DFT results

Task: estimate the DFT-r2SCAN result for an O atom (bonded to 1 In, 1 Ga and 1 Zn; 3.05 Å from the defect) at interstitial H (charge -1; as H on metal; nearest metals In at 1.9 Å, In at 2.3 Å, Ga at 3.2 Å, In at 3.2 Å and In at 3.3 Å) in amorphous InGaZnO4 of low density (5.53 g/cm³) (remark: such values missed their lab check; a learned potential made the glass; usually not the lowest form at this charge).
Answer: ¹⁷O QCC (C_Q) 5.18 MHz and EFG asymmetry parameter η 0.41

Task: estimate the r2SCAN with semicore states result for an O atom (bonded to 3 In at 2.09 to 2.14 Å) in amorphous phase of In-Ga-Zn-O with 2:1:1 cation stoichiometry (quenched structure 3, no defects) (remark: such values missed their lab check; a learned potential made the glass).
Answer: ¹⁷O QCC (C_Q) 3.65 MHz

Q: What does HSE06 on r2SCAN geometries give for an O atom (bonded to 4 In; 3.26 Å from the defect) at interstitial H (charge +1; as a hydroxyl; nearest metals In at 2.6 Å, In at 2.6 Å, In at 3.0 Å, Ga at 3.2 Å and In at 3.8 Å) in amorphous phase of In-Ga-Zn-O with 3:1:1 cation stoichiometry (remark: such values missed their lab check; a learned potential made the glass)?
A: The ¹⁷O QCC (C_Q) is -1.49 MHz.

Task: estimate the DFT-r2SCAN result for an O atom (bonded to 3 In and 1 Zn; 3.52 Å from the defect) at interstitial H (charge -1; as H on metal; nearest metals Zn at 1.7 Å, In at 2.0 Å, In at 3.0 Å, Zn at 3.1 Å and In at 3.5 Å) in amorphous phase of In-Ga-Zn-O with 5:1:3 cation stoichiometry (remark: such values missed their lab check; a learned potential made the glass; usually not the lowest form at this charge).
Answer: ¹⁷O QCC (C_Q) 0.67 MHz and EFG asymmetry parameter η 0.55

Q: What does LAK on r2SCAN geometries give for an O atom (bonded to 3 Ga; 2.61 Å from the defect) at an O vacancy (charge 0; the missing O was bonded to 3 Ga; nearest metals Ga at 1.6 Å, Ga at 1.6 Å, Ga at 1.9 Å, Ga at 3.4 Å and Ga at 3.5 Å) in a-Ga2O3 (remark: such values missed their lab check; a learned potential made the glass)?
A: The ¹⁷O QCC (C_Q) is 4.45 MHz.

Task: estimate the HSE06 on r2SCAN geometries result for an O atom (bonded to 2 In and 2 Zn at 2.03 to 2.15 Å) in amorphous In-Ga-Zn oxide (In:Ga:Zn = 4:2:3) (defect-free, quenched sample 6) (remark: such values missed their lab check; a learned potential made the glass).
Answer: ¹⁷O QCC (C_Q) 3.09 MHz

Task: estimate the DFT-r2SCAN result for an O atom (bonded to 3 Zn; 3.87 Å from the defect) at an O vacancy holding two H (charge 0; as two H on metals; the missing O was bonded to 2 Ga and 1 Zn; nearest metals Ga at 1.8 Å, Zn at 1.9 Å, Ga at 2.2 Å, Zn at 3.2 Å and Ga at 3.2 Å) in a-GaZnO (Ga:Zn = 1:1) (remark: such values missed their lab check; a learned potential made the glass).
Answer: ¹⁷O QCC (C_Q) 4.61 MHz and EFG asymmetry parameter η 0.16

Q: What does HSE06 on r2SCAN geometries give for an O atom (bonded to 3 In and 1 Ga; to 3 In without the defect; 2.66 Å from the defect) at interstitial H (charge -1; as H on metal; nearest metals In at 1.8 Å, Zn at 2.1 Å, In at 2.6 Å, Zn at 2.8 Å and In at 3.0 Å) in amorphous phase of In-Ga-Zn-O with 4:1:1 cation stoichiometry (remark: such values missed their lab check; a learned potential made the glass; usually not the lowest form at this charge)?
A: The ¹⁷O QCC (C_Q) is -1.39 MHz.

Task: estimate the DFT-r2SCAN result for an O atom (bonded to 2 In and 1 Ga; 2.83 Å from the defect) at an O vacancy holding one H (charge -1; as H on metal; the missing O was bonded to 3 In; nearest metals In at 2.1 Å, In at 2.2 Å, In at 2.3 Å, In at 2.6 Å and In at 3.6 Å) in amorphous In-Ga-Zn oxide (In:Ga:Zn = 10:1:1) (remark: such values missed their lab check; a learned potential made the glass; it may ionize in a larger cell; metals trap two of the electrons, and in HSE06 such forms are almost never as stable as charge +1).
Answer: ¹⁷O QCC (C_Q) 5.53 MHz and EFG asymmetry parameter η 0.47

Q: What does LAK on r2SCAN geometries give for an O atom (bonded to 1 In and 2 Ga; 3.92 Å from the defect) at an O vacancy (charge +2; the missing O was bonded to 3 Ga; nearest metals Ga at 2.0 Å, Ga at 2.1 Å, Ga at 2.2 Å, Ga at 2.9 Å and Ga at 3.5 Å) in amorphous phase of In-Ga-Zn-O with 1:4:1 cation stoichiometry (remark: such values missed their lab check; a learned potential made the glass; includes a lasting rearrangement of the glass)?
A: The ¹⁷O QCC (C_Q) is 4.53 MHz.

Task: estimate the HSE06 on r2SCAN geometries result for an O atom (bonded to 1 In and 2 Ga at 1.85 to 2.14 Å) (the lower in coupling of 2 such) in amorphous phase of In-Ga-Zn-O with 1:3:2 cation stoichiometry (quenched structure 7, no defects) (remark: such values missed their lab check; a learned potential made the glass).
Answer: ¹⁷O QCC (C_Q) 3.79 MHz

Task: estimate the HSE06 on r2SCAN geometries result for an O atom (bonded to 2 In and 1 Ga; 3.67 Å from the defect) at interstitial H (charge +1; as a hydroxyl; nearest metals Ga at 2.5 Å, Ga at 2.7 Å, In at 2.7 Å, In at 2.7 Å and Ga at 2.8 Å) in a-InGaO (In:Ga = 1:1) (remark: such values missed their lab check; a learned potential made the glass).
Answer: ¹⁷O QCC (C_Q) 5.75 MHz

Q: What does LAK on r2SCAN geometries give for an O atom (bonded to 2 In and 1 Ga at 1.92 to 2.14 Å) in a-InGaO (In:Ga = 3:1) (quenched structure 4, no defects) (remark: such values missed their lab check; a learned potential made the glass)?
A: The ¹⁷O QCC (C_Q) is 5.30 MHz.

Q: What does LAK on r2SCAN geometries give for an O atom (bonded to 1 In, 1 Ga and 2 Zn; 3.89 Å from the defect) at an O vacancy (charge +2; the missing O was bonded to 1 In, 1 Ga and 1 Zn; nearest metals Zn at 2.1 Å, Ga at 2.7 Å, In at 2.9 Å, Zn at 3.4 Å and Ga at 3.5 Å) in amorphous phase of In-Ga-Zn-O with 1:2:1 cation stoichiometry (remark: such values missed their lab check; a learned potential made the glass; includes a lasting rearrangement of the glass)?
A: The ¹⁷O QCC (C_Q) is 2.85 MHz.

Q: What does HSE06 on r2SCAN geometries give for an O atom (bonded to 2 In and 1 Zn; to 3 In and 1 Zn without the defect; 3.74 Å from the defect) at interstitial H (charge -1; as a hydroxyl; nearest metals Zn at 2.3 Å, In at 2.5 Å, In at 2.6 Å, In at 2.8 Å and In at 2.8 Å) in a-InZnO (In:Zn = 1:1) (remark: such values missed their lab check; a learned potential made the glass; metals trap two of the electrons, and in HSE06 such forms are almost never as stable as charge +1; includes a lasting rearrangement of the glass)?
A: The ¹⁷O QCC (C_Q) is 1.89 MHz.

Q: What does LAK on r2SCAN geometries give for an O atom (bonded to 2 In and 2 Ga; 3.55 Å from the defect) at an O vacancy (charge 0; the missing O was bonded to 1 In and 2 Ga; nearest metals Ga at 1.4 Å, Ga at 2.0 Å, In at 2.1 Å, Ga at 3.4 Å and Ga at 3.4 Å) in a-InGaO (In:Ga = 1:2) (remark: such values missed their lab check; a learned potential made the glass)?
A: The ¹⁷O QCC (C_Q) is -3.34 MHz.

Q: What does LAK on r2SCAN geometries give for an O atom (bonded to 1 In and 2 Ga; 2.71 Å from the defect) at interstitial H (charge -1; as H on metal; nearest metals Ga at 1.8 Å, In at 1.8 Å, In at 2.9 Å, Ga at 3.0 Å and Ga at 3.3 Å) in a-InGaO (In:Ga = 2:1) (remark: such values missed their lab check; a learned potential made the glass; usually not the lowest form at this charge)?
A: The ¹⁷O QCC (C_Q) is 4.35 MHz.

Q: What does LAK on r2SCAN geometries give for an O atom (bonded to 4 In at 2.14 to 2.25 Å) in a-InZnO (In:Zn = 2:1) (quenched structure 2, no defects) (remark: such values missed their lab check; a learned potential made the glass)?
A: The ¹⁷O QCC (C_Q) is -1.75 MHz.

Task: estimate the HSE06 on r2SCAN geometries result for an O atom (bonded to 2 In, 1 Ga and 1 Zn; 3.94 Å from the defect) at interstitial H (charge -1; as a hydroxyl; nearest metals Zn at 2.4 Å, Zn at 2.4 Å, Ga at 3.1 Å, In at 3.4 Å and Ga at 3.4 Å) in amorphous phase of In-Ga-Zn-O with 1:1:4 cation stoichiometry (remark: such values missed their lab check; a learned potential made the glass; metals trap two of the electrons, and in HSE06 such forms are almost never as stable as charge +1; the sign means little, as η is near 1).
Answer: ¹⁷O QCC (C_Q) 2.68 MHz

Task: estimate the HSE06 on r2SCAN geometries result for an O atom (bonded to 2 In and 2 Zn; 3.64 Å from the defect) at interstitial H (charge -1; as H on metal; nearest metals Zn at 1.7 Å, Zn at 1.8 Å, Zn at 2.5 Å, Zn at 2.6 Å and Zn at 3.0 Å) in a-InZnO (In:Zn = 1:3) (remark: such values missed their lab check; a learned potential made the glass; usually not the lowest form at this charge; includes a lasting rearrangement of the glass; the sign means little, as η is near 1).
Answer: ¹⁷O QCC (C_Q) -3.08 MHz

Q: What does DFT-r2SCAN give for an O atom (bonded to 1 In and 3 Zn at 1.93 to 2.13 Å) in amorphous phase of In-Ga-Zn-O with 3:1:2 cation stoichiometry (quenched structure 7, no defects) (remark: such values missed their lab check; a learned potential made the glass)?
A: The ¹⁷O QCC (C_Q) is 1.98 MHz and the EFG asymmetry parameter η is 0.13.

Task: estimate the DFT-r2SCAN result for an O atom (bonded to 1 Ga and 2 Zn; 3.46 Å from the defect) at interstitial H (charge +1; as a hydroxyl; nearest metals Zn at 2.3 Å, Ga at 2.4 Å, Ga at 2.7 Å, Zn at 2.9 Å and Zn at 3.1 Å) in amorphous phase of In-Ga-Zn-O with 1:1:2 cation stoichiometry (remark: such values missed their lab check; a learned potential made the glass; includes a lasting rearrangement of the glass; the sign means little, as η is near 1).
Answer: ¹⁷O QCC (C_Q) -3.18 MHz and EFG asymmetry parameter η 0.91

Task: estimate the LAK on r2SCAN geometries result for an O atom (bonded to 1 Ga and 3 Zn at 1.87 to 2.06 Å) (the higher in coupling of 2 such) in a-GaZnO (Ga:Zn = 1:5) (quenched structure 1, no defects) (remark: such values missed their lab check; a learned potential made the glass).
Answer: ¹⁷O QCC (C_Q) 2.13 MHz

Q: What does LAK on r2SCAN geometries give for an O atom (bonded to 3 In and 1 Zn; 3.79 Å from the defect) at interstitial H (charge -1; as a hydroxyl; nearest metals In at 2.6 Å, Ga at 2.7 Å, In at 2.8 Å, In at 2.9 Å and In at 2.9 Å) in amorphous phase of In-Ga-Zn-O with 2:2:1 cation stoichiometry (remark: such values missed their lab check; a learned potential made the glass; the structure isn't a minimum in HSE06; metals trap two of the electrons, and in HSE06 such forms are almost never as stable as charge +1; includes a lasting rearrangement of the glass)?
A: The ¹⁷O QCC (C_Q) is 2.07 MHz.

Q: What does DFT-r2SCAN give for an O atom (bonded to 4 In at 2.12 to 2.17 Å) in amorphous In-Ga-Zn oxide (In:Ga:Zn = 2:1:2) (defect-free, quenched sample 3) (remark: such values missed their lab check; a learned potential made the glass)?
A: The ¹⁷O QCC (C_Q) is 1.10 MHz and the EFG asymmetry parameter η is 0.03.